Calculated properties

When an O atom (bonded to 1 In, 2 Ga and 1 Zn; to 3 In and 1 Ga without the defect; 1.86 Å from the defect) at an O vacancy with one H 3.4 Å away (charge -1; as H on metal; the missing O was bonded to 3 In and 1 Ga; the metals nearest to the vacant site are Ga at 1.5 Å, Zn at 1.9 Å, Ga at 2.2 Å, Zn at 3.2 Å and Ga at 3.3 Å) in non-crystalline InGaZnO4 is calculated with LAK on r2SCAN geometries (remark: such values missed their lab check; a learned potential made the glass; metals trap two of the electrons, and in HSE06 such forms are almost never as stable as charge +1), the C_Q (e²qQ/h) of ¹⁷O is 4.02 MHz.
We ran LAK on r2SCAN geometries on an O atom (bonded to 3 In; 3.04 Å from the defect) at an O vacancy with one H 3.8 Å away (charge -1; as H on metal; the missing O was bonded to 3 In; the metals nearest to the vacant site are In at 1.8 Å, In at 1.9 Å, In at 2.2 Å, In at 3.5 Å and In at 3.5 Å) in non-crystalline In2O3 (remark: such values missed their lab check; a learned potential made the glass; it may ionize in a larger cell; metals trap two of the electrons, and in HSE06 such forms are almost never as stable as charge +1) and found that its C_Q (e²qQ/h) of ¹⁷O is 4.74 MHz.
We ran r2SCAN meta-GGA on an O atom (of a hydroxyl; neighbours Ga at 1.87 Å (which has 4 O), Ga at 2.19 Å (5 O); H at 0.972 Å; 0.97 Å from the defect) at interstitial H (charge +1; as a hydroxyl; nearest metals Ga at 2.3 Å, Ga at 2.8 Å, Ga at 2.9 Å, Zn at 2.9 Å and Ga at 3.1 Å) in amorphous Ga-Zn oxide (Ga:Zn = 5:1) (remark: such values missed their lab check; a learned potential made the glass) and found that its C_Q (e²qQ/h) of ¹⁷O is -6.61 MHz and its asymmetry parameter of the nuclear quadrupole interaction is 0.78.
We ran r2SCAN meta-GGA on an O atom (bonded to 2 In and 1 Ga; 3.39 Å from the defect) at interstitial H (charge -1; as H on metal; nearest metals In at 1.8 Å, In at 2.0 Å, Ga at 3.1 Å, Ga at 3.5 Å and Ga at 3.7 Å) in In-Ga-O in the amorphous phase (In:Ga at. ratio 1:1) (remark: such values missed their lab check; a learned potential made the glass; usually not the lowest form at this charge) and found that its C_Q (e²qQ/h) of ¹⁷O is 5.46 MHz and its asymmetry parameter of the nuclear quadrupole interaction is 0.33.
We ran r2SCAN meta-GGA on an O atom (bonded to 2 In and 2 Zn; 3.20 Å from the defect) at an O vacancy with one H 4.1 Å away (charge -1; as H on metal; the missing O was bonded to 2 In and 2 Zn; the metals nearest to the vacant site are Zn at 1.6 Å, In at 1.8 Å, In at 2.5 Å, In at 3.1 Å and Zn at 3.3 Å) in amorphous In-Zn oxide (In:Zn = 1:1) (remark: such values missed their lab check; a learned potential made the glass; metals trap two of the electrons, and in HSE06 such forms are almost never as stable as charge +1) and found that its C_Q (e²qQ/h) of ¹⁷O is 1.62 MHz and its asymmetry parameter of the nuclear quadrupole interaction is 0.57.
When an O atom (bonded to 1 In, 1 Ga and 2 Zn; 3.08 Å from the defect) at an O vacancy with one H 2.7 Å away (charge -1; as H on metal; the missing O was bonded to 1 In and 3 Zn; the metals nearest to the vacant site are Zn at 1.6 Å, Zn at 1.8 Å, In at 2.0 Å, Zn at 2.2 Å and Zn at 3.1 Å) in amorphous InGaZnO_x (In/Ga/Zn molar ratio 5/1/6) is calculated with r2SCAN meta-GGA (remark: such values missed their lab check; a learned potential made the glass; it may ionize in a larger cell; metals trap two of the electrons, and in HSE06 such forms are almost never as stable as charge +1), the C_Q (e²qQ/h) of ¹⁷O is -3.80 MHz and the asymmetry parameter of the nuclear quadrupole interaction is 0.05.
We ran LAK on r2SCAN geometries on an O atom (bonded to 2 In and 2 Zn; 3.16 Å from the defect) at interstitial H (charge +1; as a hydroxyl; nearest metals Zn at 2.5 Å, In at 2.5 Å, In at 2.8 Å, In at 2.9 Å and Ga at 2.9 Å) in amorphous InGaZnO_x (In/Ga/Zn molar ratio 3/1/2) (remark: such values missed their lab check; a learned potential made the glass) and found that its C_Q (e²qQ/h) of ¹⁷O is -2.74 MHz.
When an O atom (bonded to 1 In and 2 Ga; 2.52 Å from the defect) (the lower in coupling of 2 such) at an O vacancy holding one H (charge -1; as H on metal; the missing O was bonded to 1 In and 2 Ga; nearest metals Ga at 1.8 Å, Ga at 2.0 Å, In at 2.5 Å, Zn at 3.3 Å and Ga at 3.4 Å) in amorphous InGaZnO_x (In/Ga/Zn molar ratio 1/4/1) is calculated with HSE06 on r2SCAN geometries (remark: such values missed their lab check; a learned potential made the glass; it may ionize in a larger cell; metals trap two of the electrons, and in HSE06 such forms are almost never as stable as charge +1), the C_Q (e²qQ/h) of ¹⁷O is 5.07 MHz.
We ran HSE06 on r2SCAN geometries on an O atom (bonded to 4 Zn; 2.95 Å from the defect) at an O vacancy with one H 2.1 Å away (charge -1; as H on metal; the missing O was bonded to 1 Ga and 2 Zn; the metals nearest to the vacant site are Ga at 1.4 Å, Zn at 1.7 Å, Zn at 1.7 Å, Zn at 2.9 Å and Ga at 3.2 Å) in Ga-Zn-O in the amorphous phase (Ga:Zn at. ratio 1:5) (remark: such values missed their lab check; a learned potential made the glass; metals trap two of the electrons, and in HSE06 such forms are almost never as stable as charge +1) and found that its C_Q (e²qQ/h) of ¹⁷O is 3.12 MHz.
When an O atom (bonded to 4 In; 3.43 Å from the defect) at an O vacancy (charge +2; the missing O was bonded to 4 In; nearest metals In at 2.0 Å, In at 2.3 Å, In at 2.5 Å, In at 2.6 Å and In at 3.1 Å) in amorphous In-Ga-Zn oxide (In:Ga:Zn = 4:1:1) is calculated with LAK on r2SCAN geometries (remark: such values missed their lab check; a learned potential made the glass; includes a lasting rearrangement of the glass), the C_Q (e²qQ/h) of ¹⁷O is -2.67 MHz.
We ran r2SCAN meta-GGA on an O atom (bonded to 3 Ga; 2.84 Å from the defect) at interstitial H (charge -1; as H on metal; nearest metals Ga at 1.6 Å, Ga at 1.8 Å, Ga at 3.3 Å, Ga at 3.3 Å and Ga at 3.4 Å) in amorphous Ga2O3 (remark: such values missed their lab check; a learned potential made the glass; usually not the lowest form at this charge) and found that its C_Q (e²qQ/h) of ¹⁷O is 5.23 MHz and its asymmetry parameter of the nuclear quadrupole interaction is 0.27.
We ran LAK on r2SCAN geometries on an O atom (bonded to 2 Ga and 1 Zn; 2.78 Å from the defect) at an O vacancy holding one H (charge +1; as H on metal; the missing O was bonded to 1 Ga and 3 Zn; nearest metals Zn at 1.8 Å, Zn at 1.9 Å, Zn at 2.8 Å, Ga at 3.0 Å and Zn at 3.2 Å) in Ga-Zn-O in the amorphous phase (Ga:Zn at. ratio 1:2) (remark: such values missed their lab check; a learned potential made the glass; includes a lasting rearrangement of the glass) and found that its C_Q (e²qQ/h) of ¹⁷O is 4.82 MHz.
When an O atom (bonded to 1 In and 3 Zn; 3.83 Å from the defect) at interstitial H (charge +1; as a hydroxyl; nearest metals Zn at 2.4 Å, Zn at 2.4 Å, Zn at 2.5 Å, Zn at 2.6 Å and Zn at 2.7 Å) in In-Zn-O in the amorphous phase (In:Zn at. ratio 1:5) is calculated with r2SCAN meta-GGA (remark: such values missed their lab check; a learned potential made the glass; includes a lasting rearrangement of the glass; the sign means little, as η is near 1), the C_Q (e²qQ/h) of ¹⁷O is -2.86 MHz and the asymmetry parameter of the nuclear quadrupole interaction is 0.94.
We ran HSE06 on r2SCAN geometries on an O atom (bonded to 1 In and 2 Zn; 3.20 Å from the defect) at an O vacancy holding one H (charge -1; as H on metal; the missing O was bonded to 1 Ga and 3 Zn; nearest metals Ga at 1.8 Å, Zn at 1.9 Å, Zn at 2.5 Å, Zn at 2.9 Å and Zn at 3.3 Å) in amorphous InGaZnO_x (In/Ga/Zn molar ratio 2/1/3) (remark: such values missed their lab check; a learned potential made the glass; it may ionize in a larger cell; metals trap two of the electrons, and in HSE06 such forms are almost never as stable as charge +1) and found that its C_Q (e²qQ/h) of ¹⁷O is 5.61 MHz.
When an O atom (bonded to 2 In and 1 Ga; 2.42 Å from the defect) at interstitial H (charge +1; as a hydroxyl; nearest metals Ga at 2.5 Å, In at 2.6 Å, In at 2.6 Å, In at 2.8 Å and Zn at 3.2 Å) in amorphous In-Ga-Zn oxide (In:Ga:Zn = 2:3:1) is calculated with HSE06 on r2SCAN geometries (remark: such values missed their lab check; a learned potential made the glass; includes a lasting rearrangement of the glass), the C_Q (e²qQ/h) of ¹⁷O is 4.69 MHz.
We ran HSE06 on r2SCAN geometries on an O atom (bonded to 2 In and 1 Zn at 1.88 to 2.05 Å) in In-Zn-O in the amorphous phase (In:Zn at. ratio 1:2) (defect-free, quenched sample 4) (remark: such values missed their lab check; a learned potential made the glass) and found that its C_Q (e²qQ/h) of ¹⁷O is 4.63 MHz.
We ran LAK on r2SCAN geometries on an O atom (bonded to 3 In and 1 Ga; 3.03 Å from the defect) at an O vacancy (charge 0; the missing O was bonded to 3 In and 1 Ga; nearest metals In at 1.9 Å, In at 2.1 Å, In at 2.4 Å, Ga at 2.4 Å and Ga at 3.7 Å) in amorphous InGaZnO_x (In/Ga/Zn molar ratio 3/2/1) (remark: such values missed their lab check; a learned potential made the glass; it may ionize in a larger cell) and found that its C_Q (e²qQ/h) of ¹⁷O is -1.86 MHz.
When an O atom (bonded to 3 In at 2.08 to 2.10 Å) in amorphous In-Ga oxide (In:Ga = 2:1) (defect-free, quenched sample 5) is calculated with HSE06 on r2SCAN geometries (remark: such values missed their lab check; a learned potential made the glass), the C_Q (e²qQ/h) of ¹⁷O is 4.71 MHz.
When an O atom (bonded to 1 In and 2 Ga; to 2 In and 2 Ga without the defect; 2.96 Å from the defect) at an O vacancy holding one H (charge -1; as H on metal; the missing O was bonded to 3 Ga; nearest metals Ga at 1.6 Å, Ga at 2.1 Å, Ga at 2.9 Å, In at 3.1 Å and In at 3.4 Å) in In-Ga-O in the amorphous phase (In:Ga at. ratio 1:2) is calculated with LAK on r2SCAN geometries (remark: such values missed their lab check; a learned potential made the glass; metals trap two of the electrons, and in HSE06 such forms are almost never as stable as charge +1; includes a lasting rearrangement of the glass), the C_Q (e²qQ/h) of ¹⁷O is 5.78 MHz.
We ran HSE06 on r2SCAN geometries on an O atom (bonded to 3 In; 3.06 Å from the defect) at interstitial H (charge -1; as a hydroxyl; nearest metals Ga at 2.3 Å, In at 2.6 Å, In at 2.8 Å, Ga at 3.0 Å and In at 3.3 Å) in In-Ga-O in the amorphous phase (In:Ga at. ratio 3:1) (remark: such values missed their lab check; a learned potential made the glass; the structure isn't a minimum in HSE06; it may ionize in a larger cell; metals trap two of the electrons, and in HSE06 such forms are almost never as stable as charge +1; includes a lasting rearrangement of the glass) and found that its C_Q (e²qQ/h) of ¹⁷O is 3.74 MHz.
When an O atom (bonded to 2 In and 2 Ga; 3.90 Å from the defect) at an O vacancy holding one H (charge +1; as H on metal; the missing O was bonded to 3 In; nearest metals In at 2.0 Å, In at 2.1 Å, In at 2.3 Å, Zn at 2.8 Å and Ga at 3.3 Å) in amorphous InGaZnO_x (In/Ga/Zn molar ratio 3/1/1) is calculated with r2SCAN meta-GGA (remark: such values missed their lab check; a learned potential made the glass; includes a lasting rearrangement of the glass), the C_Q (e²qQ/h) of ¹⁷O is -3.56 MHz and the asymmetry parameter of the nuclear quadrupole interaction is 0.33.
When an O atom (bonded to 2 Ga; 3.11 Å from the defect) at an O vacancy (charge +2; the missing O was bonded to 2 Ga; nearest metals Ga at 2.7 Å, Ga at 2.7 Å, Ga at 2.9 Å, Ga at 2.9 Å and Ga at 3.4 Å) in amorphous In-Ga oxide (In:Ga = 1:5) is calculated with r2SCAN meta-GGA (remark: such values missed their lab check; a learned potential made the glass; includes a lasting rearrangement of the glass), the C_Q (e²qQ/h) of ¹⁷O is -6.31 MHz and the asymmetry parameter of the nuclear quadrupole interaction is 0.55.
When an O atom (bonded to 2 Ga and 1 Zn; 1.60 Å from the defect) at an O vacancy (charge 0; the missing O was bonded to 3 Ga; nearest metals Ga at 1.5 Å, Ga at 1.9 Å, Ga at 2.1 Å, Zn at 3.2 Å and Zn at 3.6 Å) in Ga-Zn-O in the amorphous phase (Ga:Zn at. ratio 1:1) is calculated with r2SCAN meta-GGA (remark: such values missed their lab check; a learned potential made the glass; includes a lasting rearrangement of the glass), the C_Q (e²qQ/h) of ¹⁷O is 5.55 MHz and the asymmetry parameter of the nuclear quadrupole interaction is 0.61.
We ran HSE06 on r2SCAN geometries on an O atom (bonded to 2 In and 1 Zn; 3.76 Å from the defect) at an O vacancy (charge 0; the missing O was bonded to 2 In and 1 Ga; nearest metals Ga at 1.5 Å, In at 1.6 Å, In at 2.3 Å, In at 3.2 Å and In at 3.5 Å) in amorphous In-Ga-Zn oxide (In:Ga:Zn = 10:1:1) (remark: such values missed their lab check; a learned potential made the glass) and found that its C_Q (e²qQ/h) of ¹⁷O is 4.15 MHz.